Relaxed structures from a DFT study of AlHF adsorbed on Al-terminated NiAl(100)

They can include metastable forms and reference structures, such as a clean host or a free molecule. Learned potentials proposed many of the starting structures, and made any amorphous part.

A slab (Al49FHNi36), relaxed in rev-vdW-DF2 with the first 48 atoms held:
87
Lattice="10.3862 0 0 -3.9947 9.5872 0 0 0 25" pbc="T T F"
Al 1.997 0.4 6
Al 5.992 1.198 6
Al -0.399 1.997 6
Al 3.595 2.796 6
Al 7.59 3.595 6
Al 1.198 4.394 6
Al 5.193 5.193 6
Al -1.198 5.992 6
Al 2.796 6.791 6
Al 6.791 7.59 6
Al 0.399 8.389 6
Al 4.394 9.188 6
Ni 0 0 7.44
Ni 3.995 0.799 7.44
Ni 7.989 1.598 7.44
Ni 1.598 2.397 7.44
Ni 5.593 3.196 7.44
Ni -0.799 3.995 7.44
Ni 3.196 4.794 7.44
Ni 7.19 5.593 7.44
Ni 0.799 6.392 7.44
Ni 4.794 7.19 7.44
Ni -1.598 7.989 7.44
Ni 2.397 8.788 7.44
Al 1.997 0.4 8.881
Al 5.992 1.198 8.881
Al -0.399 1.997 8.881
Al 3.595 2.796 8.881
Al 7.59 3.595 8.881
Al 1.198 4.394 8.881
Al 5.193 5.193 8.881
Al -1.198 5.992 8.881
Al 2.796 6.791 8.881
Al 6.791 7.59 8.881
Al 0.399 8.389 8.881
Al 4.394 9.188 8.881
Ni 0 0 10.321
Ni 3.995 0.799 10.321
Ni 7.989 1.598 10.321
Ni 1.598 2.397 10.321
Ni 5.593 3.196 10.321
Ni -0.799 3.995 10.321
Ni 3.196 4.794 10.321
Ni 7.19 5.593 10.321
Ni 0.799 6.392 10.321
Ni 4.794 7.19 10.321
Ni -1.598 7.989 10.321
Ni 2.397 8.788 10.321
Al 5.178 5.225 11.746
Al 2.001 0.406 11.754
Al 6 1.192 11.761
Al -0.379 1.994 11.779
Al 3.571 2.801 11.768
Al 7.616 3.593 11.77
Al 1.186 4.394 11.79
Al -1.203 5.974 11.768
Al 2.783 6.805 11.793
Al 6.783 7.577 11.762
Al 0.413 8.391 11.764
Al 4.398 9.172 11.784
Ni 5.585 3.241 13.094
Ni 4.013 0.817 13.178
Ni 7.985 1.594 13.197
Ni 3.211 4.786 13.245
Ni 7.167 5.555 13.232
Ni -1.594 7.981 13.188
Ni -3.941 9.55 13.214
Ni 1.616 2.398 13.314
Ni -0.803 3.959 13.326
Ni 0.735 6.419 13.251
Ni 4.779 7.182 13.323
Ni 2.402 8.831 13.335
Al 2.037 0.374 14.601
Al 5.976 1.279 14.643
Al -0.398 1.936 14.616
Al 1.218 4.423 14.622
Al 5.191 5.171 14.623
Al -1.25 5.987 14.612
Al 2.746 6.782 14.614
Al 6.825 7.571 14.596
Al 0.366 8.428 14.611
Al 4.436 9.217 14.627
Al 3.627 2.758 14.686
Al 7.577 3.539 14.689
H 5.28 4.866 16.288
Al 5.601 3.117 16.547
F 5.614 3.061 18.217

A slab (Al49FHNi36), relaxed in rev-vdW-DF2 with the first 48 atoms held:
87
Lattice="10.3862 0 0 -3.9947 9.5872 0 0 0 25" pbc="T T F"
Al 1.997 0.4 6
Al 5.992 1.198 6
Al -0.399 1.997 6
Al 3.595 2.796 6
Al 7.59 3.595 6
Al 1.198 4.394 6
Al 5.193 5.193 6
Al -1.198 5.992 6
Al 2.796 6.791 6
Al 6.791 7.59 6
Al 0.399 8.389 6
Al 4.394 9.188 6
Ni 0 0 7.44
Ni 3.995 0.799 7.44
Ni 7.989 1.598 7.44
Ni 1.598 2.397 7.44
Ni 5.593 3.196 7.44
Ni -0.799 3.995 7.44
Ni 3.196 4.794 7.44
Ni 7.19 5.593 7.44
Ni 0.799 6.392 7.44
Ni 4.794 7.19 7.44
Ni -1.598 7.989 7.44
Ni 2.397 8.788 7.44
Al 1.997 0.4 8.881
Al 5.992 1.198 8.881
Al -0.399 1.997 8.881
Al 3.595 2.796 8.881
Al 7.59 3.595 8.881
Al 1.198 4.394 8.881
Al 5.193 5.193 8.881
Al -1.198 5.992 8.881
Al 2.796 6.791 8.881
Al 6.791 7.59 8.881
Al 0.399 8.389 8.881
Al 4.394 9.188 8.881
Ni 0 0 10.321
Ni 3.995 0.799 10.321
Ni 7.989 1.598 10.321
Ni 1.598 2.397 10.321
Ni 5.593 3.196 10.321
Ni -0.799 3.995 10.321
Ni 3.196 4.794 10.321
Ni 7.19 5.593 10.321
Ni 0.799 6.392 10.321
Ni 4.794 7.19 10.321
Ni -1.598 7.989 10.321
Ni 2.397 8.788 10.321
Al -1.188 6.001 11.747
Al 6.797 7.598 11.74
Al 2.006 0.407 11.78
Al 5.985 1.197 11.782
Al -0.406 2.006 11.77
Al 3.599 2.789 11.782
Al 7.58 3.585 11.766
Al 1.207 4.387 11.764
Al 5.193 5.174 11.76
Al 2.801 6.793 11.766
Al 0.404 8.401 11.788
Al 4.375 9.192 11.761
Ni 10.35 0.001 13.175
Ni -0.818 4.027 13.202
Ni 7.206 5.615 13.168
Ni 0.818 6.373 13.219
Ni 4.834 7.169 13.185
Ni -1.597 7.995 13.206
Ni 7.989 1.597 13.313
Ni 1.601 2.385 13.263
Ni 5.589 3.175 13.291
Ni 3.2 4.806 13.274
Ni 2.385 8.793 13.278
Ni 3.988 0.805 13.369
Al 6.054 1.197 14.643
Al -0.404 2.023 14.612
Al 3.561 2.859 14.642
Al 7.599 3.656 14.599
Al 1.163 4.398 14.599
Al 5.241 5.212 14.597
Al -1.212 6.008 14.605
Al 2.833 6.796 14.608
Al 6.804 7.581 14.596
Al 4.432 9.137 14.591
Al 1.856 0.346 14.661
Al 0.384 8.283 14.674
Al 3.843 0.682 16.341
H 3.589 2.471 16.328
F 5.702 1.163 16.444

A slab (Al49FHNi36), relaxed in rev-vdW-DF2 with the first 48 atoms held:
87
Lattice="10.3862 0 0 -3.9947 9.5872 0 0 0 25" pbc="T T F"
Al 1.997 0.4 6
Al 5.992 1.198 6
Al -0.399 1.997 6
Al 3.595 2.796 6
Al 7.59 3.595 6
Al 1.198 4.394 6
Al 5.193 5.193 6
Al -1.198 5.992 6
Al 2.796 6.791 6
Al 6.791 7.59 6
Al 0.399 8.389 6
Al 4.394 9.188 6
Ni 0 0 7.44
Ni 3.995 0.799 7.44
Ni 7.989 1.598 7.44
Ni 1.598 2.397 7.44
Ni 5.593 3.196 7.44
Ni -0.799 3.995 7.44
Ni 3.196 4.794 7.44
Ni 7.19 5.593 7.44
Ni 0.799 6.392 7.44
Ni 4.794 7.19 7.44
Ni -1.598 7.989 7.44
Ni 2.397 8.788 7.44
Al 1.997 0.4 8.881
Al 5.992 1.198 8.881
Al -0.399 1.997 8.881
Al 3.595 2.796 8.881
Al 7.59 3.595 8.881
Al 1.198 4.394 8.881
Al 5.193 5.193 8.881
Al -1.198 5.992 8.881
Al 2.796 6.791 8.881
Al 6.791 7.59 8.881
Al 0.399 8.389 8.881
Al 4.394 9.188 8.881
Ni 0 0 10.321
Ni 3.995 0.799 10.321
Ni 7.989 1.598 10.321
Ni 1.598 2.397 10.321
Ni 5.593 3.196 10.321
Ni -0.799 3.995 10.321
Ni 3.196 4.794 10.321
Ni 7.19 5.593 10.321
Ni 0.799 6.392 10.321
Ni 4.794 7.19 10.321
Ni -1.598 7.989 10.321
Ni 2.397 8.788 10.321
Al 2.761 6.792 11.745
Al 2 0.387 11.765
Al 5.986 1.21 11.791
Al -0.404 1.991 11.755
Al 3.61 2.807 11.768
Al 7.601 3.578 11.778
Al 1.208 4.407 11.762
Al 5.205 5.17 11.769
Al -1.181 5.995 11.783
Al 6.801 7.585 11.76
Al 0.382 8.396 11.793
Al 4.38 9.209 11.767
Ni 4.749 7.182 13.092
Ni 1.608 2.398 13.188
Ni -0.744 3.96 13.215
Ni 3.222 4.829 13.231
Ni 7.195 5.597 13.194
Ni 2.409 8.777 13.245
Ni 6.38 9.562 13.179
Ni 3.944 0.848 13.255
Ni 7.996 1.582 13.312
Ni 5.624 3.214 13.324
Ni 0.802 6.409 13.322
Ni -1.638 7.968 13.334
Al 1.946 0.415 14.611
Al 5.973 1.171 14.622
Al -0.36 1.971 14.601
Al 3.581 2.848 14.614
Al 7.646 3.619 14.616
Al 1.23 4.371 14.597
Al -1.209 5.943 14.627
Al 2.817 6.8 14.621
Al 6.71 7.569 14.644
Al 0.386 8.438 14.613
Al 5.242 5.229 14.688
Al 4.44 9.176 14.687
H 3.135 6.834 16.287
Al 4.867 7.221 16.547
F 4.925 7.23 18.217

A slab (Al49FHNi36), relaxed in rev-vdW-DF2 with the first 48 atoms held:
87
Lattice="10.3862 0 0 -3.9947 9.5872 0 0 0 25" pbc="T T F"
Al 1.997 0.4 6
Al 5.992 1.198 6
Al -0.399 1.997 6
Al 3.595 2.796 6
Al 7.59 3.595 6
Al 1.198 4.394 6
Al 5.193 5.193 6
Al -1.198 5.992 6
Al 2.796 6.791 6
Al 6.791 7.59 6
Al 0.399 8.389 6
Al 4.394 9.188 6
Ni 0 0 7.44
Ni 3.995 0.799 7.44
Ni 7.989 1.598 7.44
Ni 1.598 2.397 7.44
Ni 5.593 3.196 7.44
Ni -0.799 3.995 7.44
Ni 3.196 4.794 7.44
Ni 7.19 5.593 7.44
Ni 0.799 6.392 7.44
Ni 4.794 7.19 7.44
Ni -1.598 7.989 7.44
Ni 2.397 8.788 7.44
Al 1.997 0.4 8.881
Al 5.992 1.198 8.881
Al -0.399 1.997 8.881
Al 3.595 2.796 8.881
Al 7.59 3.595 8.881
Al 1.198 4.394 8.881
Al 5.193 5.193 8.881
Al -1.198 5.992 8.881
Al 2.796 6.791 8.881
Al 6.791 7.59 8.881
Al 0.399 8.389 8.881
Al 4.394 9.188 8.881
Ni 0 0 10.321
Ni 3.995 0.799 10.321
Ni 7.989 1.598 10.321
Ni 1.598 2.397 10.321
Ni 5.593 3.196 10.321
Ni -0.799 3.995 10.321
Ni 3.196 4.794 10.321
Ni 7.19 5.593 10.321
Ni 0.799 6.392 10.321
Ni 4.794 7.19 10.321
Ni -1.598 7.989 10.321
Ni 2.397 8.788 10.321
Al 1.991 0.397 11.792
Al 5.977 1.231 11.755
Al -0.409 1.973 11.77
Al 3.586 2.802 11.794
Al 7.581 3.574 11.765
Al 1.212 4.393 11.762
Al 5.196 5.18 11.779
Al -1.191 5.996 11.752
Al 2.802 6.795 11.761
Al 6.809 7.589 11.775
Al 0.381 8.4 11.775
Al 4.412 9.193 11.778
Ni 2.387 8.845 13.123
Ni 1.535 2.416 13.25
Ni -0.794 3.974 13.184
Ni 7.243 5.562 13.195
Ni 0.821 6.408 13.173
Ni 4.783 7.192 13.193
Ni 4.013 0.78 13.291
Ni 7.963 1.553 13.282
Ni 5.575 3.207 13.325
Ni 3.195 4.846 13.306
Ni -1.575 7.976 13.3
Ni 6.386 9.545 13.318
Al 2.01 0.412 14.621
Al 5.978 1.224 14.626
Al -0.442 1.985 14.616
Al 3.535 2.807 14.603
Al 7.624 3.601 14.593
Al 1.168 4.434 14.607
Al 5.227 5.232 14.627
Al -1.162 5.956 14.602
Al 6.798 7.523 14.612
Al 2.78 6.865 14.656
Al 0.429 8.314 14.71
Al 4.396 9.106 14.72
F 6.039 0.909 16.417
Al 2.423 8.647 16.644
H 2.443 8.505 18.227
